| crystal | space group | method | mean distance d<sub>avg</sub> of the 6 nearest atoms from the Lu site [angstrom] |
|---|---|---|---|
| Li2LaLuTe4 | P2/m | r2SCAN | 3.062 |
| LuAlTa<sub>2</sub>O<sub>8</sub> | P2/m | HSE06 | 2.194 |
| Na<sub>2</sub>LuScSeS<sub>3</sub> | Pm | r2SCAN | 2.697 |
| Ba2Lu2Ag2SeS5 | Cm | r2SCAN | 2.748 |
| LuScN2 | C2/m | r2SCAN | 2.325 |
| LuAlO<sub>3</sub> | P2<sub>1</sub>/m | HSE06 | 2.230 |
| Sc<sub>6</sub>Lu<sub>2</sub>InS<sub>3</sub> | C2/m | r2SCAN | 3.345 |
| Lu<sub>4</sub>PAsBiSb | P2/m | r2SCAN | 2.933 |